Within DFT (PBEsol), CdZnSe₂ (No. 156) (+1.5% uniaxial strain along [0001]) is found to have a ⟨ε⊥⟩ of -0.498 %.
Within DFT (PBE), ZrN (P63/mmc) (-3% uniaxial strain along [1-100]) is found to have a ⟨ε⊥⟩ of 0.701 %.
Cr₃O (No. 163) (+1.2% uniaxial strain along [0001]) was studied in DFT (PBEsol) (remark: doubtful), where its ⟨ε⊥⟩ equals -0.465 %.
Within DFT (PBE), GeSe₂ (No. 122) (+4.5% uniaxial strain along [001]) is found to have a ⟨ε⊥⟩ of -2.475 %.
NiZnTi₂O₆ (No. 146) (-1% uniaxial strain along [1-100]) was studied in DFT (PBEsol), where its ⟨ε⊥⟩ equals 0.355 %.
InGaN₂ (No. 156) (-2.4% uniaxial strain along [1-100]) was studied in DFT (PBE), where its ⟨ε⊥⟩ equals 0.648 %.
Within DFT (PBE), wurtzite ZnO (+2% uniaxial strain along [0001]) is found to have a ⟨ε⊥⟩ of -0.608 %.
MgCdSSe (No. 160) (-2.4% uniaxial strain along [0001]) was studied in DFT (PBEsol), where its ⟨ε⊥⟩ equals 0.737 %.
PdNiIn₃ (No. 156) (+0.75% uniaxial strain along [0001]) was studied in DFT (PBEsol), where its ⟨ε⊥⟩ equals -0.203 %.
Within DFT (PBE), AgCo7O8 (R-3m) (+1.5% uniaxial strain along [0001]) is found to have a ⟨ε⊥⟩ of -0.712 %.
anatase TiO2 (I41/amd) (-1% uniaxial strain along [110]) was studied in DFT (PBEsol), where its ⟨ε⊥⟩ equals 0.435 %.
BiFeO₂S (No. 99) (+3% uniaxial strain along [110]) was studied in DFT (PBE), where its ⟨ε⊥⟩ equals -0.719 %.
La2YLuO6 (P3m1) (+1.5% uniaxial strain along [11-20]) was studied in DFT (PBE), where its ⟨ε⊥⟩ equals -0.647 %.
Within r2SCAN meta-GGA, Ge₅SiN₈ (No. 166) (-3.6% uniaxial strain along [1-100]) is found to have a ⟨ε⊥⟩ of 0.737 %.
Within r2SCAN meta-GGA, TaNbCN (No. 156) (-2.4% uniaxial strain along [0001]) is found to have a ⟨ε⊥⟩ of 0.397 %.
Within DFT (PBEsol), Na₂Sr₂CS (No. 174) (+3% uniaxial strain along [0001]) is found to have a ⟨ε⊥⟩ of -0.740 %.
Within DFT (PBE), tetragonal SrC₂ (No. 139) (+2% uniaxial strain along [001]) is found to have a ⟨ε⊥⟩ of -0.294 %.
Within DFT (PBEsol), VW₇N₈ (No. 156) (-0.75% uniaxial strain along [0001]) is found to have a ⟨ε⊥⟩ of 0.231 %.
Within DFT (PBE), SnBi₂Te₄ (No. 119) (+0.5% uniaxial strain along [001]) is found to have a ⟨ε⊥⟩ of -0.017 %.
tetragonal Ruddlesden-Popper Sr₃Hf₂O₇ (No. 139) (-1.2% uniaxial strain along [110]) was studied in DFT (PBE), where its ⟨ε⊥⟩ equals 0.341 %.
Within DFT (PBEsol), IrCuAl₂ (No. 186) (+2.4% uniaxial strain along [1-100]) is found to have a ⟨ε⊥⟩ of -0.665 %.
Li₂Zn₂AlSb (No. 160) (+2% uniaxial strain along [0001]) was studied in DFT-LDA, where its ⟨ε⊥⟩ equals -0.446 %.
WS2 (P21/c) (-3% uniaxial strain along [001]) was studied in DFT (PBEsol), where its ⟨ε⊥⟩ equals 0.405 %.
SnSi₇C₈ (No. 160) (-1.5% uniaxial strain along [0001]) was studied in DFT (PBE), where its ⟨ε⊥⟩ equals 0.168 %.
Within r2SCAN meta-GGA, BiRuO₃ (No. 161) (+2.4% uniaxial strain along [0001]) is found to have a ⟨ε⊥⟩ of -0.505 %.
Within DFT (PBE), PtCoOSe (No. 160) (-1.5% uniaxial strain along [11-20]) is found to have a ⟨ε⊥⟩ of 0.454 %.
Within DFT (PBE), CaGa₂As₂ (No. 166) (+2% uniaxial strain along [11-20]) is found to have a ⟨ε⊥⟩ of -0.456 %.
W₂MoS₄Se₂ (No. 156) (+2% uniaxial strain along [0001]) was studied in PBE+D3(BJ), where its ⟨ε⊥⟩ equals -0.095 %.
In₂AsSb (No. 156) (+3% uniaxial strain along [0001]) was studied in DFT (PBE), where its ⟨ε⊥⟩ equals -0.582 %.
Within DFT (PBEsol), Hf₂Zr₂C₃N (No. 160) (+3% uniaxial strain along [0001]) is found to have a ⟨ε⊥⟩ of -0.592 %.
Ta3FeS6 (P6322) (-0.5% uniaxial strain along [0001]) was studied in DFT (PBEsol), where its ⟨ε⊥⟩ equals 0.090 %.
CdZnSeTe (No. 160) (+0.5% uniaxial strain along [1-100]) was studied in DFT (PBEsol), where its ⟨ε⊥⟩ equals -0.159 %.